{"compound": "CrNiFe4O8", "space_group": "Imm2", "method": "PBE+U", "total magnetic moment per atom [μ_B/atom]": 1.00}
{"compound": "CaCu5-type Ni5La", "method": "GGA-PBE", "total magnetic moment per atom [μ_B/atom]": 0.20}
{"compound": "monoclinic AuMnZr", "space_group": "C2/m, No. 12", "system": "(010) plane strained biaxially by -3%", "method": "GGA-PBE", "total magnetic moment per atom [μ_B/atom]": 0.99}
{"compound": "VSe2", "system": "sheet, on the lattice of NbSe2", "method": "GGA-PBE", "total magnetic moment per atom [μ_B/atom]": 0.33}
{"compound": "orthorhombic VNiLiO4", "space_group": "Cmcm, No. 63", "method": "GGA-PBE", "total magnetic moment per atom [μ_B/atom]": 0.29}
{"compound": "orthorhombic V2KO5", "space_group": "Pmmn, No. 59", "method": "HSE03", "remark": "doubtful: a reported test of magnetic order or of stability may not show what is said of it", "total magnetic moment per atom [μ_B/atom]": 0.12}
{"compound": "HfVO4", "space_group": "P4/mmm", "system": "at 9 GPa", "method": "GGA-PBEsol", "total magnetic moment per atom [μ_B/atom]": 0.17}
{"compound": "monoclinic CoLi2GeO4", "space_group": "P2/m, No. 10", "method": "WC", "total magnetic moment per atom [μ_B/atom]": 0.37}
{"compound": "TiVO4", "space_group": "Cmmm", "system": "+1% uniaxial strain along [001], other dimensions held", "method": "GGA-PBEsol", "total magnetic moment per atom [μ_B/atom]": 0.17}
{"compound": "hexagonal MnCoY2O6", "space_group": "P-6m2, No. 187", "method": "r²SCAN", "total magnetic moment per atom [μ_B/atom]": 0.70}
{"compound": "rhombohedral PtFe", "space_group": "R-3m, No. 166", "method": "PW91", "total magnetic moment per atom [μ_B/atom]": 1.56, "measured": "PtFe (L1_0, P4/mmm): saturation moment per atom = 1.7 μB (approximate value, magnetometry)"}
{"compound": "LaTbTe6", "system": "free-standing 2D crystal, biaxial in-plane strain ε = +1.6%", "method": "GGA-PBEsol", "total magnetic moment per atom [μ_B/atom]": 0.76}
{"compound": "WVS2Te2", "space_group": "P-6m2", "method": "PBE+D3(BJ)", "total magnetic moment per atom [μ_B/atom]": 0.15}
{"compound": "monoclinic FeOCl", "space_group": "P2/c, No. 13", "system": "uniaxially strained by -1.5% along [100]", "method": "LDA+U", "total magnetic moment per atom [μ_B/atom]": 0.00}
{"compound": "tetragonal PtCoFe2", "space_group": "P4mm, No. 99", "method": "GGA-PBE", "total magnetic moment per atom [μ_B/atom]": 1.91}
{"compound": "tetragonal VNaK2O3", "space_group": "P42/mnm, No. 136", "method": "PBE+U", "total magnetic moment per atom [μ_B/atom]": 0.00}
{"compound": "WVS3Se", "space_group": "P3m1", "system": "+3% uniaxial strain along [11-20]", "method": "PBE+D3(BJ)", "total magnetic moment per atom [μ_B/atom]": 0.14}
{"compound": "Fe4C2AsCl", "space_group": "P-6m2", "method": "LAK", "total magnetic moment per atom [μ_B/atom]": 0.96}
{"compound": "orthorhombic Ni2PtFe", "space_group": "Pmmm, No. 47", "method": "LAK", "total magnetic moment per atom [μ_B/atom]": 1.27}
{"compound": "orthorhombic RhFe2Ta3", "space_group": "Cmmm, No. 65", "method": "GGA-PBE", "total magnetic moment per atom [μ_B/atom]": 0.49}
{"compound": "B2 PdMn", "space_group": "Pm-3m", "method": "GGA-PBE", "total magnetic moment per atom [μ_B/atom]": 0.00}
{"compound": "orthorhombic MnCuAs", "space_group": "Pmm2, No. 25", "system": "(001) plane strained biaxially by +1%", "method": "GGA-PBE", "total magnetic moment per atom [μ_B/atom]": 0.96}
{"compound": "AuFeP", "space_group": "P-62m", "method": "LDA", "total magnetic moment per atom [μ_B/atom]": 0.84}
{"compound": "orthorhombic MnBaSe2O7", "space_group": "Ama2, No. 40", "method": "r²SCAN", "total magnetic moment per atom [μ_B/atom]": 0.00}
{"compound": "cubic Zn2RuRh", "space_group": "Fm-3m, No. 225", "method": "GGA-PBEsol", "total magnetic moment per atom [μ_B/atom]": 0.21}
{"compound": "L12 AuNi3", "method": "r²SCAN", "total magnetic moment per atom [μ_B/atom]": 0.54, "measured": "Ni0.75Au0.25 (alloy, Fm-3m): saturation moment per atom = 0.32 μB (quenched solid solution, from saturation magnetisation extrapolated to 0 K)"}
{"compound": "orthorhombic Co8WNbTi2", "space_group": "Pmm2, No. 25", "system": "(010) plane strained biaxially by +2%", "method": "GGA-PBEsol", "total magnetic moment per atom [μ_B/atom]": 0.26}
{"compound": "hexagonal InCrScC", "space_group": "P-6m2, No. 187", "method": "r²SCAN", "total magnetic moment per atom [μ_B/atom]": 0.54}
{"compound": "trigonal NiCoRu", "space_group": "P3m1, No. 156", "method": "GGA-PBE", "total magnetic moment per atom [μ_B/atom]": 0.68}
{"compound": "hexagonal Co7Ge4", "space_group": "P-6m2, No. 187", "method": "PW91", "total magnetic moment per atom [μ_B/atom]": 0.28}
{"compound": "tetragonal Ni3Co4Mn", "space_group": "P-4m2, No. 115", "system": "uniaxially strained by +2% along [001]", "method": "GGA-PBE", "total magnetic moment per atom [μ_B/atom]": 1.48}
{"compound": "orthorhombic ZnCdNiFe", "space_group": "Pmm2, No. 25", "system": "(001) plane strained biaxially by -2.4%", "method": "revPBE", "total magnetic moment per atom [μ_B/atom]": 0.75}